According to ωB97X-D3(BJ), gaseous IrI⁺ (quartet, cation of: iridium monoiodide) (remark: the ion may have a lower form) has a Hirshfeld atomic charge of Ir of 0.59 e, a Hirshfeld atomic charge of I of 0.41 e, a Hirshfeld spin population on the Ir atom of 2.31 and a Hirshfeld spin population on the I atom of 0.69.